Simulation summary

CH3CNCH adsorbate on the Co/Si-terminated CoSi2(110) facet by rev-vdW-DF2 => sum of net atomic Bader charges over the adsorbate -1.52 e, Δφ on adsorption at 1.21 nm² per adsorbate -0.17 eV, maximum harmonic vibrational wavenumber of the adsorbate 3017 cm⁻¹
clean AlN(10-10) surface, surface Al atom (bonded to 3 N, and to F of the adsorbate; level with the adsorbate-free surface's top heavy atom; one of 2 alike) beside reacted XeF2 (split into Xe (on Al) and 2 × F (on Al)), coverage = 1.08/nm2 by r²SCAN+rVV10 (remark: other products may be lower) => smallest bonded Al–N distance 1.87 Å, largest bond length d(Al–N) 1.88 Å, distance from surface Al to the bonded F atom of the adsorbate 1.67 Å
reaction N2H4* → 2 NH2* on Ir(111) precovered with 1.9 hfac per nm², 1.61 nm² cell, hfac: hexafluoroacetylacetonate by rev-vdW-DF2 (remark: this method missed its lab check on clean surfaces' barriers; the barrier may be too low, as DFT didn't follow the whole path) => reaction barrier measured from the adsorbed reactant 0.53 eV
In-Ga-O in the amorphous phase (In:Ga at. ratio 1:1), O atom (bonded to 2 In and 2 Ga; 3.74 Å from the defect) at an O vacancy (charge 0; the missing O was bonded to 3 In and 1 Ga; nearest metals Ga at 1.6 Å, In at 2.1 Å, In at 2.6 Å, In at 2.6 Å and Ga at 3.6 Å) by LAK on r²SCAN geometries (remark: such values missed their lab check; a learned potential made the glass) => nuclear quadrupole coupling constant C_Q of ¹⁷O 2.45 MHz